First-principles data

crystal	space group	case	theory	remark	result
CdHgS2	Pna21	(100) surface plane, 10.8 Å slab	hybrid DFT (HSE06)	-	electron affinity 4.46 eV
Co4CuTi5	P4/mmm	(110) surface plane, 4.1 Å slab	DFT (PBEsol)	-	density of states within about 0.2 eV of the Fermi level 0.896 states/eV per atom; largest spin moment on one atom 0.000 μB
Hg3SeTe4Zn2	Imm2	-	r²SCAN-L	doubtful: it includes the strain energy of another functional's geometry	formation energy -0.29 eV per atom
CoGe2IrTi2	Pmc21	-	MS0	-	density of states within about 0.4 eV of the Fermi level 0.671 states/eV per atom
Ir2NbTiY	I-4m2	(100) surface plane, 4.3 Å slab	hybrid DFT (HSE06)	-	computed band gap 0.00 eV
HfMnPd14	P4/mmm	neutral Hf-on-Pd antisite (site 2 of 5), 32-atom cell, from the pure elements	SevenNet-0 (machine-learned potential)	-	formation energy -3.36 eV
AgGa4InTe8	C2	-	hybrid DFT (HSE06)	-	computed widest gap near the Fermi level 0.931 eV; computed gap between filled and empty levels 0.931 eV
NpO (neptunium monoxide)	Fm-3m	-	DFT (r2SCAN)	-	volume 14.7 Å³ per atom